We ran PBEsol on MnP-type CrP in Pnma and found that its formation energy is -0.65 eV per atom. In the lab, it shows a formation enthalpy of -106.7 kJ/mol (298 K).
We ran PBE on PbZrO3 in Amm2 ([001]–[010] shear strain: +1.12%) and found that its theoretical smallest direct gap is 2.914 eV.
When Mn2FePd3 in Cmmm is calculated with LDA, the volume is 13.2 Å³ per atom.
When CaSrTi2O6 in P4mm is calculated with PBEsol (remark: doubtful), the hole mass (harmonic mean over directions) is 1.341 m_e.
We ran PBE on ordered Si0.5Ge0.5 in Cm ((010) plane strained biaxially by +1.6%) and found that its energy relative to the unstrained cell is 5.943 meV/atom and its mean in-plane stress, positive in tension is 2.646 GPa.
When GaAlS3 in Cm is calculated with PBEsol, the density is 3.409 g/cm³, the mean distance to the nearest neighbour is 2.290 Å, the lattice constant a is 15.35 Å, the lattice constant b is 3.607 Å, the lattice constant c is 6.965 Å and the β of the conventional cell is 102.9 °.
When CsCuF2 in R-3m is calculated with PW91 (remark: doubtful), the hole mass (harmonic mean over directions) is 5.158 m_e.
We ran PBE0@PBE on ordered Sn0.5Ge0.5S in Pmc21 and found that its theoretical band gap is 1.89 eV.
When WTiO4 in P-6m2 is calculated with LDA (remark: doubtful: it includes the strain energy of another functional's geometry), the formation energy is -2.56 eV per atom.
We ran PBEsol on AuAsSn2O6 in Pmm2 and found that its theoretical band gap is 0.44 eV.
We ran RPBE on ZrSn3S8 in R-3m (-2% strain applied along the [0001] axis) and found that its electron effective mass is 0.17 electron masses.
We ran HSEsol on arsenopyrite FeAsS (remark: doubtful: the k-points may have missed a band edge, or a crossing of bands) and found that its theoretical band gap is 1.44 eV. Experiment gives it a band gap of 0.78 eV.